Simulation summary

formula & symmetry & system & method & surface energy [J/m2] \\
\hline
SrLa4Si3O13 & P63 & (10-12) surface & DFT (r2SCAN) & 1.11 \\